Calculated properties

Crystal, System, Method, Remark, Preferred charge state in the p-type limit (Fermi level at the GaN VBM) [e], Thermodynamically stable charge state at E_F = E_CBM in GaN [e]
an N vacancy with added H near the interface of Al2SiO5 on GaN(0001), "0.8 Å into the GaN from interface 2, the N face, (000-1), of GaN against Al2SiO5", HISS, one site in one model; shallow levels aren't counted; the passivant doesn't stay bonded at the defect; includes a wider rearrangement of the stack; its depth differs with its charge, 4, 0.00
"Si_N substitutional defect near the Si3N4/GaN interface, polar-face model", "3.9 Å into the GaN from interface 1, the Ga face, (0001), of GaN against Si3N4", hybrid DFT (HSE06), one site in one model; shallow levels aren't counted; includes a wider rearrangement of the stack, 3, -1
an N vacancy with added 2 H near the interface of Al2O3 on GaN(0001), "6.2 Å into the GaN from interface 2, the N face, (000-1), of GaN against Al2O3", hybrid DFT (HSE06), one site in one model; shallow levels aren't counted; the passivant doesn't stay bonded at the defect, 3, -1
Al vacancy near the interface of pseudomorphic Al0.5Ga0.5N on GaN(0001), "1.6 Å into the Al0.5Ga0.5N from interface 1, the Ga face, (0001), of GaN against Al0.5Ga0.5N, at a site bonded to 4 N", DFT (r2SCAN), one site in one model; shallow levels aren't counted; the defect moves or rebonds away from this site, 3, -3
S-substituted N dangling bond (three Ga back-bonds) near the SiO2/polar GaN interface, "1.1 Å into the GaN from interface 2, the N face, (000-1), of GaN against SiO2", DFT (r2SCAN), one site in one model; shallow levels aren't counted; the defect moves or rebonds away from this site, 2, 0.00